DFT results

Ca2Ir2Al in C2/c, no spin; r²SCAN; formation energy from the elements: -0.68 eV per atom
CaMnSi in I4/mmm; r²SCAN; formation energy from the elements: -0.49 eV per atom
NiBe7B2 in I4/mmm; r²SCAN; formation energy from the elements: -0.08 eV per atom
TlAg3O3 in P2/c; r²SCAN; formation energy from the elements: -0.36 eV per atom
Rb2NaCrF6 in Fm-3m; r²SCAN; formation energy from the elements: -3.17 eV per atom
Li2BaO2 in Pnma; r²SCAN; formation energy from the elements: -2.21 eV per atom
Cs2PdBiAs in Ama2; r²SCAN; formation energy from the elements: -0.57 eV per atom
B4P2O11 in C2; r²SCAN; formation energy from the elements: -2.46 eV per atom
Gd2Th5O13 in P1; r²SCAN; formation energy from the elements: -4.03 eV per atom
BaPb2F6 in Pnma; HSEsol; formation energy from the elements: -2.92 eV per atom
TlCrO2 in R-3m; r²SCAN; formation energy from the elements: -1.66 eV per atom
TiAu2 in Cmcm; r²SCAN; formation energy from the elements: -0.49 eV per atom